Computed values

optB86b-vdW on r2SCAN geometries predicts that Sn diffusion via vacancies in Mo3Si (trimolybdenum silicide) (Pm-3n) (on the Mo sublattice, in a pair with one Mo vacancy) (remark: not checked against measurements) has a binding energy of the solute–vacancy pair (positive values mean binding) of 1.62 eV.

PBEsol on HSE06 geometries predicts that a F-for-O substitution next to an Y-for-Hf substitution in HfZrO4 (HZO) (Pc) (polar orthorhombic phase, Hf and Zr in alternate (001) planes, charge -1, spin 1/2, on the O site with 1 Hf and 2 Zr at a mean 2.11 Å, about C1 symmetry, nucleus: Zr with 6 O at 2.11 to 2.39 Å and 1 F at 2.18 Å, with the most spin) (remark: hardly checked against measurements for such a metal; this charge is never the stable one; the orbital term is left out, and may be large; the isotropic part lacks core polarization) has a b(⁹¹Zr) (axial hf coupling, A∥ = a + 2b) of -11.7 MHz.

r2SCAN + T-matrix and Boltzmann transport predicts that a Mn-for-Al substitution in AlSb (aluminum antimonide) (F-43m) (1 × 10^20 defects per cm^3, each with charge -1 and 5 unpaired electrons, no phonon scattering by free carriers) (remark: this method missed its lab check on dopants that give free carriers; the defect's scattering is probably a little low; leaves out scattering by the defect's spin or reorientation) has a lattice thermal conductivity at 300 K with defect scattering from force-constant changes only of 34.3 W m-1 K-1.

RPBE//rev-vdW-DF2 gives Al(CH3CH(CH2)CH3)3 adsorbed on Al-terminated RuAl(100) precovered with 14.9 Al per nm² (slab cell with a surface area of 1.61 nm²) (remark: the same calculation in rev-vdW-DF2 missed its lab check on clean surfaces; an adsorbed state may be short-lived; the layer is metastable; the clean surface was searched harder than the layer; it binds differently on the clean surface) an adsorption energy relative to that on the clean surface (positive = destabilized) of 0.23 eV.

rev-vdW-DF2 predicts that Cu(cyclo[CCHCHCHCH])(P(CH3)3) adsorbed on Al/Cu-terminated η2-CuAl(001) (axes b < c < a) has a largest C-C bond length inside the adsorbate of 1.49 Å.

HSE06 on r2SCAN geometries predicts that an O atom (bonded to 3 In and 1 Zn at 1.98 to 2.22 Å) in amorphous oxide of In and Zn in the atomic ratio 2:1 (quenched structure 4, no defects) (remark: such values missed their lab check; a learned potential made the glass) has a ¹⁷O NMR quadrupolar coupling parameter C_Q of 0.60 MHz.

r2SCAN+rVV10 predicts that a single Fe adatom at a close-packed step on the Ta(110) surface (remark: this method missed its lab check on barriers; the slab's magnetism may be an artefact) has a step-down diffusion barrier via the hopping mechanism, relative to the upper-edge site of 1.238 eV and an interlayer diffusion barrier by the exchange (push-out) mechanism, from the upper step edge of 0.663 eV.

HSE06 on r2SCAN geometries gives an In atom (bonded to 6 O; to 5 O without the defect; 2.78 Å from the defect) at interstitial H (charge +1; as a hydroxyl; nearest metals Zn at 2.3 Å, In at 2.5 Å, In at 2.6 Å, In at 2.8 Å and In at 2.9 Å) in amorphous oxide of In and Zn in the atomic ratio 1:2 (remark: such values missed their lab check, which had only other elements; a learned potential made the glass) a QCC C_Q for In-115 of -361 MHz.

RPBE//r2SCAN+rVV10 gives the reaction HCl(g) → Cl* + H* (dissociative adsorption; Cl goes to the In adatom and H to the In rest atom) at an adatom and the nearest rest atom (bare In and bare In) on clean InN(0001)-(2×2) surface with In adatoms (in-plane supercell area 1.30 nm²) (remark: not checked against measurements; its electronic state is in doubt; the path was followed in a higher electronic state) a reaction energy from separated reactants to product of -1.37 eV.

PBEsol on HSE06 geometries predicts that an N vacancy (charge -1; 3.6 Å into the GaN from the interface at the N face (000-1) of GaN; nearest its centre are Ga at 1.8 Å, Ga at 1.8 Å and Ga at 1.8 Å) in a stack of pseudomorphic Al0.25Ga0.75N/GaN(0001) (remark: atoms' shifts narrowly missed their lab check; one small model of the interface; the alloy is an ordered stand-in) has a defect-induced initial-state N 1s binding-energy shift averaged over 4 atoms 3.3 Å from the defect center of -0.49 eV and an initial-state N 1s XPS shift produced by the defect at a single atomic site 3.4 Å from its center of -0.68 eV.

r²SCAN predicts that substitutional copper (Cu_Ga) with additional hydrogen near the a-HfO2/a-InGaZnO4 heterointerface (3.1 Å into the a-InGaZnO4 from interface 1) (remark: one site in one model; not checked against measurements) has a H binding energy at fixed charge state q = 0 (free-atom reference, positive = bound) of 4.36 eV, a hydrogen binding energy (positive when bound, relative to the free atom) for EF at the top of the valence band of amorphous InGaZnO4 of 4.96 eV, a binding energy of H relative to a free H atom (positive if bound), Fermi level at midgap of amorphous InGaZnO4 of 4.36 eV and an energy released on binding a free H atom, with the Fermi level at the conduction-band minimum of amorphous InGaZnO4 of 3.95 eV.

r²SCAN gives a Ga atom (neighbours O at 1.86, 1.93, 1.94, 1.97 and 2.01 Å; nearest metal Ga at 3.13 Å) in amorphous In-Ga oxide (In:Ga = 3:1) (defect-free, quenched sample 5) (remark: not checked against measurements; a learned potential made the glass) a Ga 1s XPS binding energy shift (initial-state approximation) referenced to the mean of all Ga sites in the defect-free film of -0.35 eV.

GGA-PBEsol predicts that the band of the Si-O stretch of OH bonded to Hf and Si (mixed with the torsion of OH bonded to Si; 2 modes per cell) at the reacting site before the step Hf-O-H* + ZrCl4 → Hf-O-ZrCl3* + HCl (earlier: HfCl4 binds at O-H and loses Cl as HCl, then H2O replaces the grafted group's Cl with OH, releasing HCl (three times)) on α-cristobalite SiO2(101) with 4.9 single silanols per nm² (1.6 nm² cell) (remark: such values missed their lab check in r2SCAN+rVV10) has a mean harmonic wavenumber weighted by IR intensity of 839 cm^-1.

HSE06 (relaxed in HSE06) predicts that F_i defect in amorphous In-Ga-Zn oxide, cation ratio In:Ga:Zn = 1:1:2 (at a site where it rests at charge -1 as a fluoride ion, with F bonded to Zn at 2.18 Å, Zn at 2.19 Å, In at 2.35 Å, Zn at 2.37 Å, Fermi level at the conduction band minimum, against ½F2) (remark: a learned potential made the glass; not checked against measurements; one site in one model) has an E_form, charge state -1 of -3.14 eV.

HSE06-D3(BJ)//r2SCAN+rVV10 predicts that the reaction O-H* + SiH3(NiPr2) → O-SiH3* + HNiPr2 (first ligand exchange) on hydroxylated (0001) surface of hexagonal La2O3 with 10.0 OH groups per nm² (in-plane supercell area 1.20 nm²) (remark: not checked against measurements) has an adsorption energy before reaction (negative if bound) of -1.10 eV, an E(separated products) − E(separated reactants) of -1.21 eV, a reaction energy ΔE, separated reactants → adsorbed products (before desorption) of -1.74 eV and an energy required to desorb the gaseous product of 0.53 eV.

r2SCAN ΔSCF on r2SCAN+rVV10 geometries predicts that a surface Zr atom (bonded to 6 O, and to F of the adsorbate; 1.5 Å below the adsorbate-free surface's top heavy atom; one of 2 alike) beside intact adsorbed WF6 on hydroxyl-covered monoclinic ZrO2(-111) with a bridging OH density of 4.5 × 10¹⁴ cm⁻² (coverage 0.75 × 10¹⁴ cm⁻²) (remark: its lab check passed, but had no case like this; a bond of the surface opens; less sure for a transition metal in a compound) has a XPS chemical shift of Zr 3d5/2 from the substrate component of 0.21 eV, an initial-state term of ΔEB(Zr 3d5/2) relative to the substrate line of 0.07 eV and a Zr 3d5/2 final-state shift vs. the substrate line of 0.14 eV.

ωB97X-D3(BJ) gives gaseous W(vtms)(CO)4⁻ (doublet, rearranged, anion of: tetracarbonyl(vinyltrimethylsilane)tungsten) an energy of zero-point vibrations of 5.105 eV.

PW6B95-D3(BJ)//ωB97X-D3(BJ) gives the gas-phase protolysis Sc(Me-amd)3 + HCl → Sc(Me-amd)2Cl + HMe-amd (HMe-amd: N,N'-dimethylacetamidine, Me-amd: N,N'-dimethylacetamidinate) (remark: the same calculation in ωB97M-V missed its lab check on transition metals' reaction enthalpies) a H(products) − H(reactants) at 298 K of -50.5 kJ/mol.

LAK on r2SCAN geometries predicts that an O atom (bonded to 3 Ga; 3.79 Å from the defect) at an O vacancy holding two H (charge +2; as one H on metal and a hydroxyl; the missing O was bonded to 3 Ga; nearest metals Ga at 1.6 Å, Ga at 2.6 Å, Ga at 3.0 Å, Ga at 3.3 Å and Ga at 3.3 Å) in amorphous oxide of Ga and Zn in the atomic ratio 5:1 (remark: such values missed their lab check; a learned potential made the glass) has a ¹⁷O NMR quadrupolar coupling parameter C_Q of 4.60 MHz.

PBEsol ΔSCF on r2SCAN+rVV10 geometries gives a surface O atom (bonded to H and Zn; accepting an H bond from O; 0.6 Å above the adsorbate-free surface's top heavy atom) beside intact adsorbed SiMe3(NMe2) on hydroxylated wurtzite ZnO(0001) with a bridging OH density of 5.6 × 10¹⁴ cm⁻² (coverage 0.92 × 10¹⁴ cm⁻²) (remark: its lab check passed, but had no case like this; the slab has an unscreened polarization field; the slab's own field lowers the top's lines by roughly 0.2 eV against the substrate's; a bond of the surface opens) an O 1s binding energy (referenced to the vacuum level of the adsorbate-free surface, calibrated to one measured line) of 533.74 eV and a XPS chemical shift of O 1s from the substrate component of 0.22 eV.

RPBE//rev-vdW-DF2 predicts that atomic iodine adsorbed on the Ru(0001) surface with 2.5 preadsorbed acetylacetonate ligands per nm² (1.59 nm² cell, acac: acetylacetonate) (remark: the same calculation in rev-vdW-DF2 missed its lab check on clean surfaces) has an adsorption energy (negative values indicate binding) of -2.81 eV.

HSE gives a Bi-for-Ga substitution in luzonite-type Ga3AlAs4 (ordered phase of the alloy) an emission FWHM at 300 K for hole capture in charge state 0 of 0.19 eV.

RPBE gives Ag-vacancy-assisted migration of Ag-site Mo in fcc silver (path: the lowest for long-range travel) a diffusion barrier of 0.86 eV.

r2SCAN+rVV10 gives the etch step (*AsH)(*F)GaF2 → the surface without it + GaF3(g) (GaF3 leaving; once the site has reacted with 3 HF) on clean GaAs(110) (A_cell = 1.35 nm²) a dipole moment change Δμz per cell (z pointing out of the surface, after minus before the step, any volatile product removed) of 0.60 e Å.

rev-vdW-DF2 gives an ordered monolayer of the thiol C10H5F17S (R-SH → RS* + ½ H2, R = 1H,1H,2H,2H-perfluorodecyl) on Cu(110) (clean surface) (surface density 2.79 molecules per nm², 1 in each cell) (remark: not checked against measurements) a bare-surface work function Φ0 of 4.75 eV.

PBE0-D3(BJ)//ωB97X-D3(BJ) gives the product complex of the gas-phase ligand exchange Zr(N(CH3)2)4 + Si2H6 → ZrH(N(CH3)2)3 + CH3N(CH3)SiH2SiH3 (spin-zero state) (remark: not checked against measurements) an enthalpy relative to the separated reactants at 298 K of -5.9 kJ/mol.

RPBE on r2SCAN geometries predicts that In substituted at the Ru position in non-crystalline Ru50Ti50 (sample mean, one value per site) (remark: not checked against measurements; a learned potential made the glass) has a substitution energy with bulk In and bulk Ru as reference states of 0.81 eV.

binary-encounter-Bethe (BEB) theory on G0W0 levels//ωB97X-D3(BJ) predicts that gaseous CHCl2Br (name: bromodichloromethane) (remark: not checked against measurements) has a total electron-impact ionization cross section at 100 eV of 12.5 Å², a total electron-impact ionization cross section at 200 eV of 9.57 Å², a total electron-impact ionization cross section at 500 eV of 5.45 Å² and a total electron-impact ionization cross section at 1000 eV of 3.26 Å².

LDA on r2SCAN+rVV10 geometries gives a shorted capacitor of tetragonal (P4mm) PbZr0.5Ti0.5O3 (001) between Pt(001) electrodes (16 cation planes thick, ending in (Zr,Ti)O2 below and PbO above, ordered alloy, fcc Pt strained to fit the film, abrupt single-domain model, at the top electrode) (remark: the same calculation in r2SCAN+rVV10 missed its lab check; includes any change in the interface's bonding) an n-type Schottky barrier for P away from the electrode relative to P toward it of 0.74 eV.

HSE predicts that an Al-for-Sc substitution in cubic scandia (Wyckoff site 8a, coordination number 6 with O ligands, mean distance 2.12 Å, each chemical potential equal to the energy per atom of the pure element) (remark: a hybrid suits this metal reservoir poorly; not checked against measurements) has a formation energy in the +2 charge state with the Fermi level at the valence band maximum of 0.84 eV.

BEEF-vdW on rev-vdW-DF2 geometries gives an ordered monolayer of the carboxylic acid C12H24O3 (R-COOH → RCOO* + ½ H2, R = 11-hydroxyundecyl) on bare Ni(111) (3.85 molecules per nm², 1 per cell) (remark: this kind of calculation missed its lab check; such changes were mostly too negative) a work function shift relative to the uncoated surface of -0.65 eV.

HSE06 on r2SCAN geometries predicts that an O atom (bonded to 2 In, 1 Ga and 1 Zn at 1.91 to 2.16 Å) in amorphous In-Ga-Zn-O (In:Ga:Zn = 10:1:1) (quenched structure 5, no defects) (remark: such values missed their lab check; a learned potential made the glass) has a ¹⁷O NMR quadrupolar coupling parameter C_Q of 3.80 MHz.